First-principles data

compound & space group & theory & result \\
\hline
Eu$_{2}$H$_{3}$I & P-3m1 & r²SCAN+rVV10 & density ρ 6.66 g/cm³; energy above the lowest-energy combination of other phases -5 meV atom⁻¹; atomization energy per atom 3.24 eV atom⁻¹ \\
CeRh$_{6}$Sb & Fm-3m & GGA-PBE & density ρ 11.39 g/cm³; energy above the lowest-energy combination of other phases 6 meV atom⁻¹; atomization energy per atom 5.60 eV atom⁻¹; DOS at the Fermi level 0.62 per eV per atom \\